r2SCAN+SOC gives p-type transport in orthorhombic PtLa2O4 (#64) (remark: The undoped crystal's own electrons and holes change the coefficient by 10 μV/K or more up to 10¹⁸ per cm³ at 600 K and up to 10²⁰ at 900 K, and the second set's often at heavier doping and lower temperature too. Those values, of which some even have their sign reversed, hang on the gap, and on giving electrons and holes the same relaxation time. r2SCAN usually makes a gap too narrow. HSE06 gives these bands a gap of 1.76 eV) a highest power factor over relaxation time (300 K) of 33 ×10¹⁰ W/(m K² s), a highest power factor over relaxation time (600 K) of 52 ×10¹⁰ W/(m K² s) and a highest power factor over relaxation time (900 K) of 59 ×10¹⁰ W/(m K² s).